* the reaction CH3OH* → CH2OH* + H* on Rh(111) precovered with 3.0 PF3 per nm², 1.01 nm² cell: harmonic transition-state theory on r²SCAN+rVV10//rev-vdW-DF2 (remark: the same calculation in rev-vdW-DF2 missed its lab check on clean surfaces' barriers; the slab's lower magnetic state isn't used) log10 of the forward rate coefficient in s⁻¹ at 200 °C 7.0, log10 of the forward rate coefficient in s⁻¹ at 300 °C 8.0, log10 of the forward rate coefficient in s⁻¹ at 400 °C 8.7, log10 of the reverse rate constant in s⁻¹ at 300 °C, per site at unit coverages 6.0